Calculated properties

| crystal | symmetry | system | theory | remark | substitution energy [eV] |
|---|---|---|---|---|---|
| Sb4Se3 | C2/m | chlorine-on-selenium substitution (ClSe) (site 3 of 3), 1-in-18 replacement | rev-vdW-DF2 | - | -0.3 |
| fluorite-type AuIn2 | - | molybdenum-on-gold substitution (MoAu), 1-in-8 replacement | HSE | doubtful | 2.7 |
| Mg2Cu3P | P6_3/mmc | silver-on-magnesium substitution (AgMg), 1-in-12 replacement | GGA-PBEsol | - | 0.3 |
| α-cristobalite germanium dioxide | - | silver-on-germanium substitution (AgGe), 1-in-8 replacement | OFR2 | doubtful: it includes the strain energy of another functional's geometry | 7.2 |
| Pd3Cu3In2 | Pmmm | silver-on-palladium substitution (AgPd) (site 2 of 3), 1-in-12 replacement | r²SCAN | - | 1.2 |
| B2 PdAl | Pm-3m | lithium-on-aluminum substitution (LiAl), 1-in-16 replacement | r²SCAN | doubtful | 0.0 |
| Ti5Al2C3 MAX phase | - | zinc-on-aluminum substitution (ZnAl), 1-in-8 replacement | PET-MAD-S 1.6 (machine-learned potential) | - | 0.6 |
| Ga2Al4As5Sb | Cm | Si substituting for As (site 2 of 5), 1 in 15 | HSE | doubtful: it includes the strain energy of another functional's geometry | 2.3 |
| LuSbI6 | C2 | bromine-on-iodine substitution (BrI) (site 3 of 3), 1-in-24 replacement | vdW-DF-cx | doubtful: it includes the strain energy of another functional's geometry | -0.3 |
| InAl3N4 | Cmmm | cadmium-on-indium substitution (CdIn), 1-in-4 replacement | MACE-MPA-0 (machine-learned potential) | - | 1.3 |
| LiN3 | R-3m | O substituting for N (1-fold site), 1 in 24 | GGA-PBEsol | doubtful: the cell's symmetry or starting geometry may have kept it from a lower structure | 0.8 |
| RbK2Ag3Sb2 | R-3m | gold-on-silver substitution (AuAg), 1-in-12 replacement | PBEsol+D3(BJ) | doubtful: it includes the strain energy of another functional's geometry | -0.3 |